Computed values

1. quartz (silica) (P3221), Al substituting for Si complexed with C substituting for Si, total magnetization (μB): 1 for q = 0, 0 for q = -1: HISS (remark: such values missed their lab check) lattice relaxation energy in charge state 0, starting from the relaxed structure of charge state -1 1.95 eV, lattice relaxation energy in charge state -1, starting from the relaxed structure of charge state 0 2.71 eV
2. 4H-silicon carbide, N substituting for C complexed with a vacant C site, hexagonal and quasi-cubic C sites, net spin 0 μB at charge +1 and 1 μB at charge 0, metastable configuration at charge 0: HISS (remark: such values missed their lab check) lattice relaxation energy in charge state +1, starting from the relaxed structure of charge state 0 0.81 eV, Huang–Rhys factor in charge state +1, starting from the geometry of charge state 0 22, effective phonon energy at charge +1, +1/0 configuration coordinate 34 meV, lattice relaxation energy in charge state 0, starting from the relaxed structure of charge state +1 0.65 eV, Huang–Rhys factor in charge state 0, starting from the geometry of charge state +1 20, effective phonon energy at charge 0, +1/0 configuration coordinate 30 meV
3. monoclinic hafnium oxide (P21/c), Nb substituting for Hf complexed with Si substituting for Hf, total magnetization (μB): 1 for q = -2, 2 for q = -3: r2SCAN (remark: may be a broken-symmetry spin state; the pair isn't bound at some charges; such values missed their lab check) lattice relaxation energy in charge state -2, starting from the relaxed structure of charge state -3 0.93 eV, Huang–Rhys factor in charge state -2, starting from the geometry of charge state -3 17, effective phonon energy at charge -2, -2/-3 configuration coordinate 47 meV, effective phonon energy at charge -3, -2/-3 configuration coordinate 41 meV
4. wurtzite AlN (P63mc), As on Al's site, net spin 1 μB at charge -1 and 0 μB at charge -2: HSE06 (remark: one charge is never the lowest (negative U); such values missed their lab check) lattice relaxation energy in charge state -1, starting from the relaxed structure of charge state -2 0.92 eV, Huang–Rhys factor in charge state -1, starting from the geometry of charge state -2 18, effective phonon energy at charge -1, -1/-2 configuration coordinate 44 meV, lattice relaxation energy in charge state -2, starting from the relaxed structure of charge state -1 1.00 eV, Huang–Rhys factor in charge state -2, starting from the geometry of charge state -1 20, effective phonon energy at charge -2, -1/-2 configuration coordinate 44 meV